Relaxed structures from a DFT study of Pd on Ga's site in GaAl7N8 (Cm)

They can include metastable forms and reference structures, such as a clean host or a free molecule. Learned potentials proposed many of the starting structures, and made any amorphous part.

A periodic cell (Al28Ga3N32Pd, charge -2, net moment 1 μB), relaxed in HSE06:
64
Lattice="-5.0094 -6.2314 -5.3961 5.0094 -6.2314 5.3961 -5.0098 -6.2314 5.3975" pbc="T T T"
Al -4.998 -7.777 -2.703
N -4.383 -9.354 -1.811
Al -2.49 -9.348 -1.787
N -4.415 -6.231 -1.765
Al -2.516 -6.231 -1.78
Al -2.49 -3.114 -1.786
N -6.83 -12.462 0.011
Al -4.865 -12.463 0.007
N -1.901 -9.351 0.021
Al 0.02 -9.386 0.025
N -6.956 -9.341 0
Ga -5.022 -9.345 0.005
Al -4.999 -6.231 0.028
N -1.96 -6.231 0.025
Ga -0.008 -6.231 0.01
N -1.901 -3.111 0.021
Al 0.02 -3.075 0.025
Pd -0.238 -12.46 0.135
Al -7.477 -10.925 0.917
Al -2.528 -10.902 0.928
N -4.401 -7.775 0.911
Al -2.512 -7.797 0.926
N 0.61 -7.812 0.908
Al -2.512 -4.665 0.926
N 0.61 -4.649 0.908
N -4.432 -10.887 0.973
N 0.725 -10.748 1.028
N 0.722 -1.712 1.027
N -6.892 -14.01 2.745
Al -5.01 -14.029 2.735
N -1.906 -14.029 2.726
N -6.892 -10.915 2.745
Al -5.009 -10.895 2.735
N -1.906 -10.896 2.726
Al 0.011 -10.916 2.693
Al -4.993 -7.76 2.72
N -1.885 -7.814 2.704
Al -0.001 -7.805 2.69
Al -0.001 -4.656 2.69
N -1.885 -4.648 2.704
N -4.294 -6.231 3.379
N 0.551 -6.231 3.529
N -4.416 -15.586 3.615
Al -2.515 -15.584 3.607
N -4.377 -12.462 3.576
Al -2.48 -12.462 3.606
N -4.416 -9.339 3.615
Al -2.515 -9.34 3.607
N 0.626 -9.339 3.585
Al -2.483 -6.231 3.614
Al 2.463 -6.231 3.566
N -1.903 -12.462 5.413
N -1.948 -9.352 5.396
Ga -0.013 -9.348 5.401
N 2.61 -6.232 5.376
Al -2.508 -14.028 6.304
Al -2.508 -10.896 6.304
N 0.608 -10.918 6.307
Al -2.469 -7.768 6.313
Al 2.481 -7.792 6.324
N 0.577 -7.807 6.369
N -1.904 -14.024 8.093
N -1.904 -10.901 8.093
Al 0.016 -10.933 8.116

A periodic cell (Al28Ga3N32Pd, charge -3), relaxed in HSE06:
64
Lattice="-5.0094 -6.2314 -5.3961 5.0094 -6.2314 5.3961 -5.0098 -6.2314 5.3975" pbc="T T T"
Al -4.994 -7.772 -2.723
N -4.387 -9.353 -1.807
Al -2.498 -9.343 -1.79
N -4.415 -6.231 -1.759
Al -2.517 -6.23 -1.78
Al -2.497 -3.12 -1.789
N -6.797 -12.464 0.016
Al -4.772 -12.466 0.009
Al 0.005 -9.424 0.021
N -6.941 -9.341 -0.005
Ga -5.01 -9.344 0.013
N -1.918 -9.325 0.016
Al -5.005 -6.231 0.036
N -1.967 -6.23 0.026
Ga -0.013 -6.234 0.007
N -1.911 -3.131 0.018
Al 0.011 -3.051 0.024
Pd -0.364 -12.377 0.063
Al -7.467 -10.927 0.916
Al -2.471 -10.916 0.909
N -4.41 -7.768 0.927
Al -2.522 -7.792 0.933
N 0.6 -7.815 0.891
Al -2.523 -4.67 0.933
N 0.6 -4.652 0.892
N -4.412 -10.869 0.985
N 0.731 -1.744 1.035
N 0.763 -10.696 1.055
N -6.891 -14.006 2.747
Al -5.009 -14.034 2.737
N -1.902 -14.03 2.73
Al -4.999 -10.893 2.734
N -1.904 -10.893 2.737
Al 0.013 -10.922 2.676
N -1.878 -7.817 2.704
Al 0.006 -7.812 2.679
Al 0.005 -4.653 2.68
N -1.879 -4.645 2.704
N -6.88 -10.918 2.751
Al -4.997 -7.753 2.751
N -4.261 -6.236 3.383
N 0.553 -6.232 3.499
N -4.41 -15.584 3.616
Al -2.511 -15.584 3.609
N -4.375 -12.465 3.574
Al -2.479 -12.463 3.603
N -4.412 -9.34 3.617
Al -2.514 -9.34 3.608
N 0.622 -9.341 3.596
Al -2.458 -6.231 3.627
Al 2.484 -6.234 3.569
N -1.909 -12.464 5.414
N -1.944 -9.351 5.393
Ga -0.013 -9.355 5.412
N 2.474 -6.252 5.375
Al -2.52 -14.039 6.297
Al -2.52 -10.89 6.298
N 0.597 -10.928 6.327
Al -2.48 -7.763 6.309
Al 2.507 -7.8 6.316
N 0.582 -7.832 6.386
N -1.908 -14.032 8.083
N -1.913 -10.895 8.083
Al 0.008 -10.945 8.158

A periodic cell (Al28Ga3N32Pd, charge +3), relaxed in DD-RSH-CAM with forces of up to 0.12 eV/Å left:
64
Lattice="-5.0094 -6.2314 -5.3961 5.0094 -6.2314 5.3961 -5.0098 -6.2314 5.3975" pbc="T T T"
Al -5.037 -7.78 -2.606
Al -7.512 -9.356 -1.793
N -4.375 -9.338 -1.847
Al -2.488 -9.336 -1.808
N -4.409 -6.23 -1.79
Al -2.496 -6.231 -1.798
Al -2.487 -3.125 -1.808
Pd -9.941 -12.462 0.008
N -6.907 -12.462 0.008
N -1.867 -12.462 0.007
N -6.949 -9.35 0.004
Ga -4.99 -9.342 -0.005
N -1.904 -9.334 0
Al -5.005 -6.231 0.023
N -1.944 -6.231 -0.002
N -1.904 -3.127 0
Al -7.401 -10.899 0.911
N -4.368 -10.94 0.912
N 0.618 -10.875 0.91
Al -2.497 -10.83 0.949
Al -2.495 -7.77 0.912
N 0.625 -7.831 0.929
N -4.387 -7.749 0.939
Al -2.495 -4.691 0.912
N 0.625 -4.63 0.929
N 0.618 -1.586 0.91
N -6.895 -14.014 2.697
Al -4.985 -13.998 2.701
N -1.893 -14.027 2.713
N -6.895 -10.91 2.697
Al -4.985 -10.926 2.701
N -1.893 -10.897 2.713
Al -5.037 -7.871 2.67
N -1.889 -7.789 2.707
Al 0.017 -7.801 2.702
N -1.889 -4.672 2.707
Al 0.017 -4.661 2.702
Al -0.028 -10.912 2.791
N 0.635 -9.355 3.55
Al 2.502 -6.23 3.516
N -4.409 -15.568 3.594
N -4.378 -12.462 3.565
Al -2.495 -12.462 3.61
N -4.409 -9.356 3.594
Al -2.502 -9.337 3.603
N -4.38 -6.231 3.588
Al -2.376 -6.23 3.594
N 0.619 -6.231 3.598
Al -5.042 -15.498 5.344
Al -5.042 -9.426 5.344
Ga -5.011 -12.462 5.392
N -1.898 -12.462 5.404
Ga 0.019 -9.351 5.391
N -1.94 -9.343 5.4
Al 0.039 -6.231 5.393
Al -2.492 -14.019 6.293
Al -2.492 -10.905 6.293
N 0.622 -10.944 6.335
Al 2.512 -7.862 6.345
Al -2.391 -7.793 6.307
N 0.641 -7.752 6.308
N -1.893 -14.024 8.099
N -1.893 -10.9 8.099
Al -0.028 -10.822 8.066

A periodic cell (Al28Ga3N32Pd, charge +2, net moment 1 μB), relaxed in DD-RSH-CAM with forces of up to 0.12 eV/Å left:
64
Lattice="-5.0094 -6.2314 -5.3961 5.0094 -6.2314 5.3961 -5.0098 -6.2314 5.3975" pbc="T T T"
Al -5.042 -7.779 -2.619
Al -7.523 -9.359 -1.797
N -4.382 -9.342 -1.845
Al -2.492 -9.339 -1.807
N -4.416 -6.23 -1.787
Al -2.507 -6.23 -1.798
Al -2.492 -3.12 -1.807
N -1.881 -12.461 0.014
N -6.966 -9.355 0.003
Ga -5.005 -9.353 -0.011
N -1.908 -9.346 -0.001
Al -5.006 -6.23 0.014
N -1.953 -6.23 -0.001
Ga -0.008 -6.23 -0.004
N -1.908 -3.113 -0.001
Al -7.452 -10.899 0.917
N -4.382 -10.945 0.915
Al -2.499 -10.856 0.942
N -4.394 -7.766 0.907
Al -2.501 -7.782 0.902
N 0.618 -7.831 0.921
Al -2.501 -4.678 0.902
N 0.618 -4.629 0.921
N 0.598 -10.87 0.964
N 0.598 -1.59 0.964
Al -5.033 -7.844 2.65
N -6.903 -14.012 2.699
Al -4.996 -14.004 2.703
N -1.908 -14.026 2.719
N -6.902 -10.91 2.699
Al -4.996 -10.918 2.703
N -1.908 -10.897 2.719
N -1.886 -7.794 2.695
Al 0.015 -7.798 2.697
N -1.886 -4.665 2.695
Al 0.014 -4.661 2.697
Al -0.032 -10.912 2.778
N -4.361 -6.23 3.419
Al 2.511 -6.23 3.538
N -4.419 -15.579 3.592
N -4.388 -12.461 3.565
Al -2.502 -12.461 3.611
N -4.419 -9.343 3.592
Al -2.513 -9.332 3.599
N 0.628 -9.349 3.551
Al -2.426 -6.23 3.555
N 0.614 -6.23 3.6
Al -5.039 -15.529 5.36
N -1.903 -12.461 5.404
Al -5.039 -9.393 5.36
N -1.957 -9.336 5.399
Ga 0.005 -9.338 5.385
Pd -4.919 -6.23 5.378
N -1.945 -6.23 5.387
Al 0.011 -6.23 5.392
Al -2.5 -14.018 6.292
Al -2.5 -10.904 6.292
N 0.616 -10.925 6.303
Al -2.442 -7.792 6.314
Al 2.511 -7.834 6.338
N 0.627 -7.746 6.311
Al -0.023 -10.847 8.046
N -1.902 -14.024 8.093
N -1.902 -10.899 8.093

A periodic cell (Al28Ga3N32Pd, charge +1, net moment 2 μB), relaxed in DD-RSH-CAM:
64
Lattice="-5.0094 -6.2314 -5.3961 5.0094 -6.2314 5.3961 -5.0098 -6.2314 5.3975" pbc="T T T"
Al -5.022 -7.798 -2.649
N -4.38 -9.354 -1.832
Al -2.489 -9.342 -1.805
N -4.415 -6.23 -1.803
Al -2.508 -6.23 -1.805
Al -2.489 -3.118 -1.805
N -6.969 -12.461 0.002
Al -5.013 -12.461 0
N -1.914 -12.461 0.001
Ga -5.003 -9.352 -0.006
N -6.958 -9.347 -0.002
N -1.906 -9.339 -0.003
Al -5 -6.23 0.005
N -1.956 -6.23 -0.006
Ga -0.005 -6.23 -0.006
N -1.906 -3.121 -0.002
Al -7.489 -10.883 0.918
N -4.381 -10.945 0.916
Al -2.491 -10.863 0.928
N -4.393 -7.765 0.908
Al -2.502 -7.783 0.902
N 0.618 -7.807 0.919
Al -2.502 -4.677 0.901
N 0.618 -4.652 0.919
N 0.617 -10.763 0.98
N 0.617 -1.696 0.98
N -6.899 -14.014 2.7
Al -4.995 -14.008 2.7
N -1.901 -14.026 2.711
N -6.899 -10.908 2.699
Al -4.995 -10.915 2.7
N -1.901 -10.897 2.711
Al -0.013 -10.893 2.747
Al -5.022 -7.823 2.668
N -1.89 -7.792 2.697
Al 0.013 -7.792 2.696
N -1.89 -4.668 2.697
Al 0.013 -4.667 2.696
N -4.377 -6.23 3.432
Al 2.507 -6.23 3.547
N -4.416 -15.574 3.591
Al -2.511 -15.585 3.596
N -4.383 -12.461 3.559
Al -2.492 -12.461 3.602
N -4.416 -9.349 3.591
Al -2.511 -9.338 3.596
N 0.629 -9.337 3.564
Al -2.462 -6.23 3.565
N 0.606 -6.23 3.604
Al -5.022 -15.53 5.378
N -1.897 -12.461 5.398
Al -5.022 -9.392 5.377
N -1.948 -9.344 5.394
Ga 0.006 -9.338 5.39
Pd -4.95 -6.23 5.394
Al -2.501 -14.014 6.291
Al -2.501 -10.908 6.291
N 0.616 -10.927 6.304
Al -2.479 -7.808 6.314
Al 2.519 -7.828 6.324
N 0.628 -7.746 6.312
N -1.902 -14.022 8.091
N -1.902 -10.901 8.091
Al -0.013 -10.868 8.064

A periodic cell (Al28Ga3N32Pd, net moment 3 μB), relaxed in DD-RSH-CAM:
64
Lattice="-5.0094 -6.2314 -5.3961 5.0094 -6.2314 5.3961 -5.0098 -6.2314 5.3975" pbc="T T T"
Al -5.007 -7.8 -2.675
N -4.377 -9.357 -1.83
Al -2.484 -9.347 -1.802
N -4.414 -6.23 -1.803
Al -2.508 -6.23 -1.804
Al -2.484 -3.112 -1.802
N -6.915 -12.461 0.002
Al -4.988 -12.461 0.003
N -6.955 -9.34 -0.007
Ga -5.009 -9.347 -0.006
N -1.901 -9.346 0.003
Al -4.998 -6.23 0.002
N -1.955 -6.23 -0.002
N -1.901 -3.113 0.003
Al -7.482 -10.894 0.912
N -4.409 -10.926 0.929
Al -2.518 -10.888 0.913
N -4.392 -7.763 0.905
Al -2.5 -7.789 0.903
N 0.619 -7.807 0.915
Al -2.5 -4.67 0.903
N 0.619 -4.653 0.915
N 0.661 -10.766 0.982
N 0.661 -1.694 0.982
N -6.897 -14.015 2.711
Al -5.002 -14.014 2.706
N -1.897 -14.025 2.702
N -6.897 -10.907 2.711
Al -5.002 -10.908 2.706
N -1.897 -10.898 2.702
Al 0.003 -10.891 2.722
Al -5.007 -7.799 2.679
N -1.886 -7.8 2.693
Al 0.009 -7.793 2.692
N -1.886 -4.66 2.693
Al 0.009 -4.666 2.692
N -4.334 -6.23 3.431
N -4.414 -15.577 3.594
Al -2.509 -15.58 3.592
N -4.377 -12.461 3.558
Al -2.482 -12.461 3.593
N -4.414 -9.345 3.594
Al -2.509 -9.342 3.592
N 0.633 -9.334 3.566
Al -2.456 -6.23 3.579
N 0.579 -6.23 3.583
Al 2.48 -6.23 3.573
Al -5.006 -15.556 5.393
Ga -5.011 -12.461 5.391
N -1.896 -12.461 5.396
Al -5.006 -9.366 5.392
N -1.946 -9.351 5.389
Ga 0 -9.344 5.39
Pd -5.003 -6.23 5.389
N 2.922 -6.23 5.392
Al -2.499 -14.016 6.294
Al -2.499 -10.907 6.294
N 0.618 -10.928 6.302
Al -2.473 -7.797 6.308
N 0.6 -7.765 6.325
Al 2.491 -7.802 6.309
N -1.897 -14.015 8.092
N -1.898 -10.907 8.092
Al 0.002 -10.892 8.075

A periodic cell (Al28Ga3N32Pd, charge -1, net moment 2 μB), relaxed in DD-RSH-CAM:
64
Lattice="-5.0094 -6.2314 -5.3961 5.0094 -6.2314 5.3961 -5.0098 -6.2314 5.3975" pbc="T T T"
Al -5.005 -7.796 -2.679
N -4.375 -9.362 -1.823
Al -2.483 -9.35 -1.797
N -4.413 -6.23 -1.789
Al -2.512 -6.23 -1.798
Al -2.484 -3.11 -1.796
Al -4.986 -12.461 0.004
Ga -5.015 -9.363 -0.01
N -1.898 -9.351 0.007
N -6.961 -9.345 -0.006
Al 0.012 -9.349 0.013
Al -4.993 -6.231 0.008
N -1.959 -6.23 0.005
Ga -0.005 -6.229 -0.003
N -1.898 -3.108 0.006
Al -7.51 -10.897 0.921
N -4.411 -10.928 0.938
Al -2.507 -10.907 0.912
N -4.396 -7.786 0.881
Al -2.506 -7.797 0.905
N 0.619 -7.802 0.909
Al -2.506 -4.663 0.905
N 0.618 -4.656 0.909
N 0.663 -10.743 1.029
N 0.662 -1.712 1.024
N -6.894 -14.013 2.721
Al -5.002 -14.018 2.712
N -1.902 -14.025 2.713
N -6.893 -10.909 2.721
Al -5.001 -10.905 2.712
N -1.902 -10.898 2.713
Al 0.004 -10.894 2.719
Al -4.999 -7.786 2.664
N -1.875 -7.809 2.689
Al 0.015 -7.796 2.689
N -1.875 -4.651 2.688
Al 0.015 -4.664 2.689
N -4.301 -6.232 3.293
N -4.414 -15.583 3.596
Al -2.511 -15.583 3.594
N -4.377 -12.462 3.563
Al -2.481 -12.461 3.598
N -4.415 -9.34 3.595
Al -2.511 -9.34 3.594
N 0.633 -9.328 3.576
Al -2.476 -6.23 3.555
N 0.578 -6.23 3.578
Al 2.491 -6.23 3.589
N -1.895 -12.461 5.4
Al -4.998 -9.341 5.408
N -1.952 -9.346 5.391
Ga -0.006 -9.328 5.388
Pd -4.979 -6.226 5.354
N -1.913 -6.23 5.393
N 2.899 -6.23 5.396
Al -2.501 -14.019 6.295
Al -2.502 -10.904 6.295
N 0.614 -10.907 6.277
Al -2.501 -7.794 6.316
N 0.598 -7.762 6.335
Al 2.502 -7.783 6.308
N -1.9 -14.019 8.088
N -1.899 -10.904 8.087
Al 0.011 -10.906 8.06

A periodic cell (Al28Ga3N32Pd, charge -2, net moment 1 μB), relaxed in DD-RSH-CAM:
64
Lattice="-5.0094 -6.2314 -5.3961 5.0094 -6.2314 5.3961 -5.0098 -6.2314 5.3975" pbc="T T T"
Al -4.994 -7.787 -2.699
N -4.381 -9.36 -1.808
Al -2.489 -9.35 -1.786
N -4.414 -6.231 -1.769
Al -2.515 -6.231 -1.779
Al -2.489 -3.112 -1.785
N -6.841 -12.463 0.012
Al -4.872 -12.463 0.011
N -1.9 -9.354 0.022
Al 0.025 -9.376 0.031
N -6.959 -9.337 -0.002
Ga -5.024 -9.348 0.006
Al -4.997 -6.231 0.025
N -1.961 -6.231 0.025
Ga -0.006 -6.231 0.009
N -1.9 -3.109 0.022
Al 0.024 -3.085 0.03
Pd -0.196 -12.46 0.132
Al -7.488 -10.919 0.918
Al -2.535 -10.904 0.926
N -4.402 -7.776 0.906
Al -2.513 -7.797 0.924
N 0.61 -7.807 0.913
Al -2.514 -4.665 0.924
N 0.609 -4.654 0.913
N -4.433 -10.89 0.975
N 0.723 -10.724 1.04
N 0.72 -1.736 1.039
N -6.894 -14.01 2.746
Al -5.012 -14.028 2.734
N -1.903 -14.028 2.722
N -6.893 -10.914 2.746
Al -5.012 -10.897 2.735
N -1.903 -10.897 2.722
Al 0.016 -10.906 2.697
Al -4.991 -7.761 2.712
N -1.885 -7.815 2.702
Al -0.002 -7.803 2.693
Al -0.002 -4.659 2.693
N -1.885 -4.647 2.702
N -4.292 -6.231 3.356
N 0.549 -6.231 3.534
N -4.416 -15.585 3.615
Al -2.515 -15.583 3.605
N -4.376 -12.462 3.573
Al -2.478 -12.462 3.602
N -4.416 -9.34 3.615
Al -2.515 -9.342 3.605
N 0.628 -9.333 3.589
Al -2.487 -6.231 3.61
Al 2.458 -6.231 3.571
N -1.901 -12.462 5.41
N -1.95 -9.356 5.395
Ga -0.015 -9.345 5.402
N 2.618 -6.232 5.378
Al -2.51 -14.026 6.305
Al -2.51 -10.899 6.305
N 0.607 -10.917 6.303
Al -2.48 -7.774 6.314
Al 2.474 -7.79 6.322
N 0.576 -7.804 6.372
N -1.904 -14.023 8.094
N -1.904 -10.903 8.094
Al 0.018 -10.932 8.108

A periodic cell (Al28Ga3N32Pd, charge -3), relaxed in DD-RSH-CAM:
64
Lattice="-5.0094 -6.2314 -5.3961 5.0094 -6.2314 5.3961 -5.0098 -6.2314 5.3975" pbc="T T T"
Al -4.991 -7.778 -2.72
N -4.385 -9.359 -1.806
Al -2.497 -9.345 -1.79
N -4.414 -6.232 -1.763
Al -2.516 -6.231 -1.78
Al -2.496 -3.119 -1.789
N -6.805 -12.464 0.016
Al -4.775 -12.466 0.012
Al 0.009 -9.417 0.025
N -6.944 -9.339 -0.006
Ga -5.011 -9.347 0.013
N -1.916 -9.329 0.016
Al -5.002 -6.232 0.033
N -1.966 -6.23 0.026
Ga -0.01 -6.233 0.007
N -1.91 -3.128 0.018
Al 0.015 -3.057 0.027
Pd -0.363 -12.368 0.067
Al -7.474 -10.925 0.916
Al -2.478 -10.919 0.909
N -4.408 -7.769 0.921
Al -2.522 -7.792 0.931
N 0.602 -7.812 0.895
Al -2.522 -4.67 0.931
N 0.602 -4.654 0.896
N -4.414 -10.871 0.988
N 0.732 -1.761 1.044
N 0.763 -10.677 1.066
N -6.891 -14.007 2.749
Al -5.01 -14.034 2.737
N -1.9 -14.029 2.727
Al -5 -10.893 2.733
N -1.902 -10.895 2.734
Al 0.017 -10.915 2.68
Al -4.994 -7.753 2.744
N -1.878 -7.819 2.703
Al 0.005 -7.81 2.681
Al 0.004 -4.655 2.681
N -1.879 -4.644 2.703
N -6.881 -10.918 2.752
N -4.259 -6.236 3.363
N 0.551 -6.232 3.501
N -4.41 -15.584 3.616
Al -2.511 -15.583 3.608
N -4.374 -12.465 3.572
Al -2.478 -12.463 3.602
N -4.412 -9.34 3.616
Al -2.513 -9.342 3.607
N 0.624 -9.335 3.598
Al -2.463 -6.232 3.623
Al 2.478 -6.234 3.573
N -1.907 -12.464 5.413
N -1.946 -9.354 5.393
Ga -0.013 -9.353 5.413
N 2.466 -6.253 5.376
Al -2.519 -14.038 6.299
Al -2.52 -10.891 6.299
N 0.599 -10.927 6.322
Al -2.486 -7.766 6.309
Al 2.501 -7.798 6.316
N 0.58 -7.83 6.389
N -1.906 -14.031 8.085
N -1.911 -10.897 8.085
Al 0.012 -10.946 8.151
